Calculated properties

[r2SCAN] Ti5Co6Ga (Immm, No. 71): elastic constant (C44) = 105 GPa, elastic constant (C55) = 88.3 GPa, elastic constant (C66) = 105 GPa
[r²SCAN+rVV10] (NH4)2SiF6 (P63mc): field gradient Vzz (Si) = 0.024 ×10²¹ V/m², field gradient's asymmetry (Si) = 0.00
[r2SCAN] La2Zn2Ge (C2/m, No. 12): mean Bader charge (La) = 1.21 e, mean Bader charge (Zn) = -0.57 e, mean Bader charge (Ge) = -1.29 e
[r2SCAN] NbVCu2Ge4 (P4mm): plasma frequency = 1.37 eV, rms Fermi velocity = 2.18 ×10⁵ m/s, resistivity times mean free path = 65.3 ×10⁻¹⁶ Ω m², lowest plasma frequency = 1.25 eV, highest plasma frequency = 1.43 eV, resistivity times mean free path along best axis = 59.5 ×10⁻¹⁶ Ω m²
[r2SCAN] Nd4MgRu (F-43m, No. 216): plasma frequency = 1.16 eV, rms Fermi velocity = 1.33 ×10⁵ m/s, resistivity times mean free path = 58.7 ×10⁻¹⁶ Ω m²
[r2SCAN] K2PbP2O7 (P-1, No. 2): mean electron mass = 1.30 m_e
[r²SCAN+rVV10] La6SiBi2Te3 (C2/m, No. 12): resistivity times mean free path along worst axis = 33.2 ×10⁻¹⁶ Ω m²
[r²SCAN+U+rVV10] MnSnGe2Br8 (P-1, No. 2): electron density of states mass = 1.4 m_e, effective density of conduction states at 300 K = 4e+19 per cm³, distance to the next conduction band of its spin = 0.10 eV, hole mass = 0.99 m_e, hole density of states mass = 1.3 m_e, effective density of valence states at 300 K = 3.6e+19 per cm³